Calculated properties

Sr₄MgZn₃ (Pmm2, no. 25), substitutional Y impurity at the Sr site (next to 2 Mg and 5 Zn), site fraction 1/16 | WC | density of states within about 0.4 eV of the Fermi energy 0.847 states/eV per atom
Y₃Au₂Al₃ (P6̄2m, no. 189), substitutional Pt impurity at the Au site, 16.7% Pt doping | r2SCAN | density of states within about 0.4 eV of the Fermi energy 0.577 states/eV per atom
PtAlO₄ (I4₁md, no. 109), neutral Pt vacancy defect, supercell size: 24 atoms | MS-PBEl | density of states within about 0.4 eV of the Fermi energy 0.621 states/eV per atom
Sc4RhNi2Zn (R-3m) | HSE06 | density of states within about 0.4 eV of the Fermi energy 0.470 states/eV per atom
TaS2 (R-3m), O substituting for S, 3.12% O | HSE06+D3(BJ) (remark: doubtful: a reported test of magnetic order or of stability may not show what is said of it) | density of states within about 0.4 eV of the Fermi energy 0.205 states/eV per atom
CaF2-type platinum dialuminide, substitutional Bi impurity at the Al site, site fraction 1/16 | r2SCAN | density of states within about 0.4 eV of the Fermi energy 0.370 states/eV per atom
Y₈GaSe₄S₃ (R3̄m, no. 166), substitutional I impurity at the Se site (site 2 of 2), 25% I doping | HSE06 | density of states within about 0.4 eV of the Fermi energy 0.275 states/eV per atom
FeCoSi (P-62m) | HSE06 | density of states within about 0.4 eV of the Fermi energy 0.255 states/eV per atom | spin polarisation in the vicinity of the Fermi level -19.08 % | largest single-site spin moment (m_max) 2.783 μB
Ca₂Y₂Au₃ (R3̄m, no. 166), neutral Y vacancy defect, supercell size: 28 atoms | MVS | density of states within about 0.4 eV of the Fermi energy 0.732 states/eV per atom
Y₂AgZn₃Ga₄ (P4̄m2, no. 115) | LDA | density of states within about 0.4 eV of the Fermi energy 0.351 states/eV per atom
MoNbAs₃ (C2/m, no. 12) | r2SCAN | density of states within about 0.4 eV of the Fermi energy 0.446 states/eV per atom
Ni₉Hf₄Ti₅ (P31m, no. 157) | OFR2 | density of states within about 0.4 eV of the Fermi energy 0.847 states/eV per atom | spin polarisation in the vicinity of the Fermi level 16.14 % | largest single-site spin moment (m_max) 0.408 μB